HSE06 hybrid DFT run on Zr2CoGe (P21/m), (010) surface, 11.2 Å film finished: WF = 3.72 eV
DFT (PBEsol) run on TaW6 (001) surface (I4/mmm), film 11.1 angstroms in thickness finished: WF = 4.23 eV
HSEsol run on Lu2BiO2 (101) surface (I4/mmm), film 10.9 angstroms in thickness (remark: doubtful) finished: WF = 2.58 eV
HSE12s run on RhCu2 (0001) surface (P-3m1), film 18.8 angstroms in thickness (remark: doubtful) finished: WF = 4.67 eV
r2SCAN meta-GGA run on CrNi4 (100) surface (I4/m), film 8.3 angstroms in thickness (remark: doubtful) finished: WF = 4.75 eV
HSE06 hybrid DFT run on HfNbCS (P-6m2), (11-20) surface, 5.0 Å film finished: WF = 3.57 eV
r2SCAN meta-GGA run on Mg6Pd2Cu (11-20) surface (P-3m1), film 6.9 angstroms in thickness finished: WF = 3.91 eV
HSE06 hybrid DFT run on Mn4NiAuN2 (P-6m2), (11-20) surface, 7.0 Å film (remark: doubtful) finished: WF = 3.97 eV
r2SCAN meta-GGA run on FeRhAl2 (110) surface (P4/mmm), film 8.2 angstroms in thickness finished: WF = 4.62 eV
BEEF-vdW run on Tl2WBr6 (I4/m), (101) surface, 5.9 Å film finished: WF = 4.81 eV
r2SCAN meta-GGA run on Ta2W (Cmcm), (110) surface, 9.4 Å film finished: WF = 3.72 eV
HSE06 hybrid DFT run on WRu3Si2 (110) surface (P4/mmm), film 8.1 angstroms in thickness (remark: doubtful) finished: WF = 4.78 eV
HSE06 hybrid DFT run on Sc6FeSe2 (P-62m), (10-10) surface, 6.3 Å film finished: WF = 3.14 eV
DFT-LDA run on Sc6S5 (C2/m), (110) surface, 10.3 Å film finished: WF = 3.09 eV
rev-vdW-DF2 run on Cr2Rh5, (001) slab, ~10 Å slab cut parallel to {11-23} of the hexagonal parent structure, with Au occupying the outermost Rh sites (remark: doubtful) finished: WF = 4.89 eV
r2SCAN meta-GGA run on NbAu4 (I4/mmm), (001) surface, 10.2 Å film finished: WF = 5.04 eV